Simulation summary

Task: estimate the r2SCAN result for Y4Ni3Ga in Pmm2.
Answer: spectral extent of optical hyperbolicity 0.00 eV and interband ε2 averaged over 800–2500 nm 41

Q: What does r2SCAN give for RuNiP in No. 129?
A: The spectral extent of optical hyperbolicity is 0.00 eV and the interband ε2 averaged over 800–2500 nm is 35.

Q: What does r2SCAN give for SnPt6La2 in No. 12?
A: The spectral extent of optical hyperbolicity is 0.00 eV and the interband ε2 averaged over 800–2500 nm is 34.

Task: estimate the r2SCAN result for Al3AgCa in No. 107.
Answer: spectral extent of optical hyperbolicity 0.00 eV and interband ε2 averaged over 800–2500 nm 20

Task: estimate the r2SCAN result for ZnMg14Si in No. 38.
Answer: spectral extent of optical hyperbolicity 0.00 eV and interband ε2 averaged over 800–2500 nm 87

Q: What does r2SCAN give for Ni2Sr in No. 12?
A: The spectral extent of optical hyperbolicity is 0.00 eV and the interband ε2 averaged over 800–2500 nm is 36.

Task: estimate the r2SCAN result for In3CuPd4 in No. 123.
Answer: spectral extent of optical hyperbolicity 0.00 eV and interband ε2 averaged over 800–2500 nm 27

Q: What does r2SCAN give for In4IrRh in No. 123?
A: The spectral extent of optical hyperbolicity is 0.00 eV and the interband ε2 averaged over 800–2500 nm is 7.1.

Q: What does r2SCAN give for Zn4Mg4Ca3 in No. 71?
A: The spectral extent of optical hyperbolicity is 0.00 eV and the interband ε2 averaged over 800–2500 nm is 36.

Task: estimate the r2SCAN result for LuGe2 in No. 63.
Answer: spectral extent of optical hyperbolicity 0.00 eV and interband ε2 averaged over 800–2500 nm 33

Q: What does r2SCAN give for Mo5V4Hf in No. 123?
A: The spectral extent of optical hyperbolicity is 0.00 eV and the interband ε2 averaged over 800–2500 nm is 44.

Q: What does r2SCAN give for Al2Ni9W in No. 123?
A: The spectral extent of optical hyperbolicity is 0.00 eV and the interband ε2 averaged over 800–2500 nm is 56.

Task: estimate the r2SCAN result for Ca2PdAuAl4 in Amm2.
Answer: spectral extent of optical hyperbolicity 0.00 eV and interband ε2 averaged over 800–2500 nm 27

Q: What does r2SCAN give for In4CuIrSr2 in No. 38?
A: The spectral extent of optical hyperbolicity is 0.00 eV and the interband ε2 averaged over 800–2500 nm is 34.

Task: estimate the r2SCAN result for Ga5Pd5Sr2 in No. 47.
Answer: spectral extent of optical hyperbolicity 0.00 eV and interband ε2 averaged over 800–2500 nm 40

Task: estimate the r2SCAN result for BiGa2Zn2 in No. 139.
Answer: spectral extent of optical hyperbolicity 0.00 eV and interband ε2 averaged over 800–2500 nm 76

Q: What does r2SCAN give for Ni9Mg3C2P in No. 164?
A: The spectral extent of optical hyperbolicity is 0.00 eV and the interband ε2 averaged over 800–2500 nm is 37.

Task: estimate the r2SCAN result for PdAgSe2 in No. 160.
Answer: spectral extent of optical hyperbolicity 0.00 eV and interband ε2 averaged over 800–2500 nm 25

Q: What does r2SCAN give for InNi2Sr in No. 166?
A: The spectral extent of optical hyperbolicity is 0.18 eV and the interband ε2 averaged over 800–2500 nm is 12.

Task: estimate the r2SCAN result for OsLiO4 in No. 13.
Answer: spectral extent of optical hyperbolicity 1.21 eV and interband ε2 averaged over 800–2500 nm 6.5

Task: estimate the r2SCAN result for ZrMg5 in No. 2.
Answer: spectral extent of optical hyperbolicity 0.00 eV and interband ε2 averaged over 800–2500 nm 49

Q: What does r2SCAN give for Sr2Pd4In3 in Cmce?
A: The spectral extent of optical hyperbolicity is 0.00 eV and the interband ε2 averaged over 800–2500 nm is 44.

Task: estimate the r2SCAN result for AlZn2La8 in No. 12.
Answer: spectral extent of optical hyperbolicity 0.00 eV and interband ε2 averaged over 800–2500 nm 56

Q: What does r2SCAN give for Au2LaBa in No. 11?
A: The spectral extent of optical hyperbolicity is 0.00 eV and the interband ε2 averaged over 800–2500 nm is 32.

Q: What does r2SCAN give for Au5Y3 in No. 189?
A: The spectral extent of optical hyperbolicity is 0.00 eV and the interband ε2 averaged over 800–2500 nm is 45.

Task: estimate the r2SCAN result for Ir3RuY4 in No. 123.
Answer: spectral extent of optical hyperbolicity 0.00 eV and interband ε2 averaged over 800–2500 nm 44

Task: estimate the r2SCAN result for Ga2In2Mg3 in No. 12.
Answer: spectral extent of optical hyperbolicity 0.00 eV and interband ε2 averaged over 800–2500 nm 92

Q: What does r2SCAN give for SrIr2Ga5 in Immm?
A: The spectral extent of optical hyperbolicity is 0.00 eV and the interband ε2 averaged over 800–2500 nm is 34.

Q: What does r2SCAN give for MnCu2AgS4 in No. 121?
A: The spectral extent of optical hyperbolicity is 0.00 eV and the interband ε2 averaged over 800–2500 nm is 15.

Task: estimate the r2SCAN result for Zn2Zr3La2 in No. 160.
Answer: spectral extent of optical hyperbolicity 0.00 eV and interband ε2 averaged over 800–2500 nm 49

Q: What does r2SCAN give for Zn4Pd2Mg3 in No. 12?
A: The spectral extent of optical hyperbolicity is 0.00 eV and the interband ε2 averaged over 800–2500 nm is 40.

Q: What does r2SCAN give for La2Mg4IrCu in Amm2?
A: The spectral extent of optical hyperbolicity is 0.00 eV and the interband ε2 averaged over 800–2500 nm is 36.